* Zr2ScMg3 in C2/m, #12, neutral Mg-site vacancy (next to 6 Mg, 4 Sc and 2 Zr), vs. pure elements, 36 atoms/cell: r²SCAN defect formation energy 1.72 eV
* Hf2CN in R3m, B substituting for C, 1 in 7: LDA (remark: doubtful: it includes the strain energy of another functional's geometry) ΔE_sub 1.49 eV
* Cs4HBr3 in Cmmm, #65, neutral H self-interstitial, 32-atom simulation cell: PBEsol total spin moment per cell 1 μ_B, max. atomic spin moment ms 0.024 μ_B
* AlTi2N MAX phase, Cl substitutional on N, site fraction 1/8: HSE06 near-Fermi-level density of states (DOS, window half-width ≈ 0.4 eV) 0.348 states/eV per atom
* Cu3Mg2Ge in R-3m, #166, As substitutional on Ge, site fraction 1/4: vdW-DF-cx near-Fermi-level density of states (DOS, window half-width ≈ 0.4 eV) 0.261 states/eV per atom
* InTi3S6 in R-3, #148: PBEsol cell volume per atom 21.3 Å3/atom
* AlNb5 in Cmmm, #65: PBEsol cell volume per atom 17.2 Å3/atom
* (11-20) Sc4GaC2Bi surface in P-6m2, #187, 6.7 Å thin film: r²SCAN work function Φ 3.00 eV
* CuAl5, (110) film, about 9 Å thick ({111} on the underlying cubic axes): HSE06 (remark: doubtful) near-Fermi-level density of states (DOS, window half-width ≈ 0.2 eV) 0.354 states/eV per atom
* (110) full-Heusler Mn2TiGe surface, 4.1 Å thin film: r²SCAN (remark: doubtful: it includes the strain energy of another functional's geometry) specific surface energy 1.44 J m⁻²
* VCdCsCl6 in P312, #149, neutral interstitial Xe, vs. pure elements, 27 atoms/cell: LDA (remark: doubtful: it includes the strain energy of another functional's geometry) defect formation energy 0.16 eV
* H2VSeO5 in P-1, #2: rVV10 max. atomic spin moment ms 0.724 μ_B
* (11-20) ordered Ga0.75Al0.25P0.25Sb0.75 surface in P3m1, #156, 10.5 Å thin film: LDA (remark: doubtful: it includes the strain energy of another functional's geometry) specific surface energy 0.58 J m⁻²
* Nb5MoC3N3 in P3m1, neutral C-on-N antisite (site 1 of 3), 48-atom cell, from the pure elements: HSE06 (remark: doubtful: it includes the strain energy of another functional's geometry) defect formation energy 1.59 eV
* CsClF in I4/mmm, (110) surface, 12.0 Å film: PET-MAD-S 1.6+D3(BJ) (machine-learned potential) specific surface energy 0.19 J m⁻²
* Ti5WRu4 in P4/mmm, (101) surface, 9.0 Å film: r²SCAN specific surface energy 3.04 J m⁻²
* Ta4Nb4AsP7 in Cm, Mo substituting for Ta (site 2 of 4), 1 in 8: HSE06 ΔE_sub 0.91 eV
* (001) TiV2O5 surface in Cmcm, #63, 9.7 Å thin film: r²SCAN conduction band minimum below the vacuum level 3.54 eV
* Al2GaAsSb2 in P3m1, #156, Zn substitutional on Al (site 1 of 4), site fraction 1/16: HSE06 (remark: doubtful: it includes the strain energy of another functional's geometry) ΔE_sub 0.98 eV
* Cs3Rb2CuBiSb in R3m: HSE06 shear modulus (VRH average) 6.10 GPa, Hill Young's modulus EH 15.77 GPa, alloy formation enthalpy from the R-3m parent compounds Cs3Rb2CuSb2 and Cs3Rb2CuBi2 0.548 meV atom⁻¹, Poisson's ratio (Voigt–Reuss–Hill average) 0.293, polycrystalline P-wave velocity 2.138 km s⁻¹, isotropic aggregate VS 1.156 km s⁻¹
* ZnCoRhMn in F-43m, #216: PBEsol incompressibility 210 GPa
* (110) CsCl-type AlDy surface, 5.0 Å thin film: PBEsol (remark: doubtful) mean NN distance 3.080 angstrom, minimum nearest-neighbour distance 3.080 angstrom
* ordered ZnS0.25Se0.5Te0.25 in Amm2, #38: PET-OMAD-S (machine-learned potential) incompressibility 60 GPa
* CrP4 in C2/c, (001) surface, 7.9 Å film: r²SCAN (remark: doubtful) magnetic moment per atom 0.26 μ_B/atom